- Ni(CO)<sub>3</sub>* → Ni(CO)<sub>2</sub>* + CO* on Al-terminated Ni<sub>2</sub>Al<sub>3</sub>(10-11): harmonic transition-state theory on r²SCAN+rVV10//rev-vdW-DF2 (remark: the same calculation in rev-vdW-DF2 missed its lab check on barriers) log₁₀(k_−1/s⁻¹), reverse step, per site with θ = 1 for each reacting adsorbate, T = 300 °C 2.8
- reaction AlH(Cp)* → AlH* + (Cp)* on Al-terminated NiAl(100): harmonic transition-state theory on optB88-vdW//rev-vdW-DF2 (remark: the same calculation in rev-vdW-DF2 missed its lab check on barriers; the barrier may be far too high, as the path may not begin at the reactant's lowest pose; no saddle, as the path falls straight to the products) log₁₀(k_−1/s⁻¹), reverse step, per site with θ = 1 for each reacting adsorbate, T = 300 °C 1.9
- dissociation of adsorbed SiHSi into adsorbed SiH and Si on Rh(100): harmonic transition-state theory on r²SCAN+rVV10//rev-vdW-DF2 (remark: the same calculation in rev-vdW-DF2 missed its lab check on barriers) log₁₀(k_−1/s⁻¹), reverse step, per site with θ = 1 for each reacting adsorbate, T = 300 °C 1.5
- surface reaction CH<sub>3</sub>CH<sub>2</sub>I_ads → CH<sub>3</sub>CHI_ads + H_ads on Mo(110) with 5.3 × 10¹⁴ cm⁻² of preadsorbed I, in-plane cell area 1.12 nm²: harmonic transition-state theory on rev-vdW-DF2 (remark: this method missed its lab check on clean surfaces' barriers; the layer rearranges into a higher form than its reference, and a lower one may exist; the barrier may be too high, as the path starts above the reactants' lowest state) log₁₀(k_−1/s⁻¹), reverse step, per site with θ = 1 for each reacting adsorbate, T = 300 °C 7.4
- the reaction Ru(acac)2(CO)2* + O* → Ru(acac)(CO)2* + CH3C(O)2CHC(CH3)O* on Ru(0001), acac: acetylacetonate: harmonic transition-state theory on optB88-vdW//rev-vdW-DF2 (remark: the same calculation in rev-vdW-DF2 missed its lab check on barriers; a ligand is bound by another atom than usual; only an estimate, as no saddle converged) log₁₀(k_−1/s⁻¹), reverse step, per site with θ = 1 for each reacting adsorbate, T = 300 °C 2.7
- the reaction MoCl5* + SiI3* → MoCl4* + SiClI3* on Si-terminated hexagonal MoSi2(10-11): harmonic transition-state theory on rev-vdW-DF2 (remark: this method missed its lab check on barriers; the surface itself rearranges; the path may rise further; a much lower path may exist; only an estimate, as no saddle converged) log₁₀(k_−1/s⁻¹), reverse step, per site with θ = 1 for each reacting adsorbate, T = 300 °C 4.2
- reaction Hf(cyclo[CCHCHCHCH])(N(CH3)2)3* → Hf(N(CH3)2)3* + cyclo[CCHCHCHCH]* on Hf/N-terminated HfN(100): harmonic transition-state theory on rev-vdW-DF2 (remark: this method missed its lab check on barriers; no saddle was found on the path) log₁₀(k_−1/s⁻¹), reverse step, per site with θ = 1 for each reacting adsorbate, T = 300 °C 13.1
- cyclo[C(CH<sub>2</sub>CH<sub>3</sub>)(SiI<sub>2</sub>)CHCHCHCH](ad) → C2H5C5H4(ad) + SiI<sub>2</sub>(ad) on CoSi<sub>2</sub>(110) (Co/Si termination): harmonic transition-state theory on rev-vdW-DF2 (remark: this method missed its lab check on barriers; an adsorbate has partly split) log₁₀(k_−1/s⁻¹), reverse step, per site with θ = 1 for each reacting adsorbate, T = 300 °C 5.3
- the reaction SiH3CH3* → SiH2CH3* + H* on Si-terminated C54-TiSi2(111) precovered with 17.6 Ti per nm², 1.36 nm² cell: harmonic transition-state theory on r²SCAN+rVV10//rev-vdW-DF2 (remark: the same calculation in rev-vdW-DF2 missed its lab check on clean surfaces' barriers; may include the slab's own magnetism; the program warned about an electronic state; an adsorbed state may be short-lived) log₁₀(k_−1/s⁻¹), reverse step, per site with θ = 1 for each reacting adsorbate, T = 300 °C 6.0
- SiH<sub>3</sub>I* ⟶ SiH<sub>2</sub>I* + H* on the Si-terminated ZrSi<sub>2</sub>(021) surface (c < a < b): harmonic transition-state theory on r²SCAN+rVV10//rev-vdW-DF2 (remark: the same calculation in rev-vdW-DF2 missed its lab check on barriers; a pose with a barely broken bond is lower) log₁₀(k_−1/s⁻¹), reverse step, per site with θ = 1 for each reacting adsorbate, T = 300 °C -1.1
- reaction Ru(PF<sub>3</sub>)<sub>2</sub>* → Ru(PF<sub>3</sub>)* + PF<sub>3</sub>* on the Ru/Si termination of CsCl-type RuSi(110) precovered by Si at 14.4 per nm², in-plane cell area 0.97 nm²: harmonic transition-state theory on RPBE//rev-vdW-DF2 (remark: an adsorbed state may be short-lived; the barrier may be too high, as the path starts above the reactants' lowest state; the surface itself rearranges) log₁₀(k_−1/s⁻¹), reverse step, per site with θ = 1 for each reacting adsorbate, T = 300 °C 0.8
- transfer of one chlorine atom from SiHCl<sub>3</sub>* to the surface, leaving SiHCl<sub>2</sub>*, on CoSi(100) (Co/Si-terminated, 3.4 preadsorbed CO/nm²), in-plane cell area 1.17 nm²: harmonic transition-state theory on optB88-vdW//rev-vdW-DF2 (remark: the same calculation in rev-vdW-DF2 missed its lab check on clean surfaces' barriers; only an estimate, as no saddle converged) log₁₀(k_−1/s⁻¹), reverse step, per site with θ = 1 for each reacting adsorbate, T = 300 °C 7.8, log₁₀ of the reaction probability per gas-surface collision at 300 °C, without blocking by the layer 0.0
- SiH<sub>3</sub>SiHSiH<sub>3</sub>–H bond-breaking step Si<sub>3</sub>H<sub>8</sub>* → SiH<sub>3</sub>SiHSiH<sub>3</sub>* + H* on Si-terminated Mo<sub>3</sub>Si(110) with 3.0 CO nm⁻² preadsorbed, in-plane cell area 1.35 nm²: harmonic transition-state theory on RPBE//rev-vdW-DF2 (remark: an adsorbate has partly split) log₁₀(k_−1/s⁻¹), reverse step, per site with θ = 1 for each reacting adsorbate, T = 300 °C 5.6
- the reaction Si2H6* → SiH3SiH2* + H* on Si-terminated NiSi2(111) precovered with 1.7 PF3 per nm², 1.15 nm² cell: harmonic transition-state theory on RPBE//rev-vdW-DF2 (remark: an adsorbed state may be short-lived) log₁₀(k_−1/s⁻¹), reverse step, per site with θ = 1 for each reacting adsorbate, T = 300 °C 0.4
- dissociation of adsorbed SiH<sub>2</sub>F<sub>2</sub> into adsorbed SiH<sub>2</sub>F and F on Pt(111): harmonic transition-state theory on optB88-vdW//rev-vdW-DF2 (remark: the same calculation in rev-vdW-DF2 missed its lab check on barriers; it probably has a faster way to split; only an estimate, as no saddle converged; a reactant or product has no intact minimum) log₁₀(k_−1/s⁻¹), reverse step, per site with θ = 1 for each reacting adsorbate, T = 300 °C 13.1
- reaction Ru(chd)* → Ru(cyclo[CH2CHCHCHCHCH])* + H* on Al/Ru-terminated RuAl(110), chd: 1,3-cyclohexadiene: harmonic transition-state theory on RPBE//rev-vdW-DF2 (remark: an adsorbate's ring lies on the surface, and has nearly left its metal; the barrier may be too low, as DFT didn't follow the whole path) log₁₀(k_−1/s⁻¹), reverse step, per site with θ = 1 for each reacting adsorbate, T = 300 °C 9.8
- SiH<sub>4</sub>* → SiH<sub>3</sub>* + H* on acac-precovered Ir(111) (1.9 acac/nm²), 1.61 nm² cell, acac: acetylacetonate: harmonic transition-state theory on optB88-vdW//rev-vdW-DF2 (remark: the same calculation in rev-vdW-DF2 missed its lab check on clean surfaces' barriers; a bond is so stretched that an adsorbate may be little more than its pieces; the path may rise further; only an estimate, as no saddle converged) log₁₀(k_−1/s⁻¹), reverse step, per site with θ = 1 for each reacting adsorbate, T = 300 °C -5.9
- the reaction AlH(CH3)2* → Al(CH3)2* + H* on Al/Sc-terminated Al3Sc(111) precovered with 8.6 Br per nm², 1.16 nm² cell: harmonic transition-state theory on optB88-vdW//rev-vdW-DF2 (remark: the same calculation in rev-vdW-DF2 missed its lab check on clean surfaces' barriers; the layer rearranges into a higher form than its reference, and a lower one may exist; an adsorbed state may be short-lived; the saddle has no imaginary mode on a rigid slab) log₁₀(k_−1/s⁻¹), reverse step, per site with θ = 1 for each reacting adsorbate, T = 300 °C 6.7
- SiH<sub>2</sub>Cl<sub>2</sub>* → SiH<sub>2</sub>Cl* + Cl* step on PtSi(011) with Si termination, axes b < a < c, and 5.1 F per nm² preadsorbed, in-plane cell area 1.58 nm²: harmonic transition-state theory on RPBE//rev-vdW-DF2 (remark: the surface itself rearranges; the layer rearranges into a higher form than its reference, and a lower one may exist) log₁₀(k_−1/s⁻¹), reverse step, per site with θ = 1 for each reacting adsorbate, T = 300 °C 1.5
- transfer of one chlorine atom from SiHCl<sub>3</sub>* to the surface, leaving SiHCl<sub>2</sub>*, on NiSi(111) (Ni/Si-terminated, 8.6 preadsorbed CO/nm²), in-plane cell area 1.16 nm²: harmonic transition-state theory on RPBE//rev-vdW-DF2 (remark: the surface itself rearranges; the layer rearranges into a higher form than its reference, and a lower one may exist; the barrier may be too high, as the path starts above the reactants' lowest state; further bonds break past the saddle) log₁₀(k_−1/s⁻¹), reverse step, per site with θ = 1 for each reacting adsorbate, T = 300 °C -7.6
- reaction H2* → 2 H* on Al-terminated θ-CuAl2(001) precovered with 21.9 H per nm², in-plane cell area 1.46 nm²: harmonic transition-state theory on optB88-vdW//rev-vdW-DF2 (remark: the same calculation in rev-vdW-DF2 missed its lab check on clean surfaces' barriers; the surface itself rearranges; the layer rearranges into a higher form than its reference, and a lower one may exist) log₁₀(k_−1/s⁻¹), reverse step, per site with θ = 1 for each reacting adsorbate, T = 300 °C 5.7, log₁₀ of the reaction probability per gas-surface collision at 300 °C, without blocking by the layer -14.7
- reaction CoCp(CO)* → Co(CO)* + (Cp)* on Co(0001): harmonic transition-state theory on optB88-vdW//rev-vdW-DF2 (remark: the same calculation in rev-vdW-DF2 missed its lab check on barriers; a ligand is bound by another atom than usual; the saddle has no imaginary mode on a rigid slab; the barrier may be far too high, as the path may not begin at the reactant's lowest pose) log₁₀(k_−1/s⁻¹), reverse step, per site with θ = 1 for each reacting adsorbate, T = 300 °C 10.4
- surface reaction Mo(NH)(CO)₃(ads) → Mo(CO)₃(ads) + NH(ads) on Mo/N-terminated β-Mo₂N(001): harmonic transition-state theory on RPBE//rev-vdW-DF2 (remark: a ligand is bound by another atom than usual) log₁₀(k_−1/s⁻¹), reverse step, per site with θ = 1 for each reacting adsorbate, T = 300 °C 12.0
- the reaction Ni(PF3)* → Ni* + PF3* on Ni-terminated δ-Ni2Si(100) (axes b < a < c) precovered with 8.6 SiCl per nm², 1.05 nm² cell: harmonic transition-state theory on RPBE//rev-vdW-DF2 (remark: the layer rearranges into a lower form than its reference; the layer has a lower arrangement that the search missed; the layer rearranges into a higher form than its reference, and a lower one may exist) log₁₀(k_−1/s⁻¹), reverse step, per site with θ = 1 for each reacting adsorbate, T = 300 °C 1.6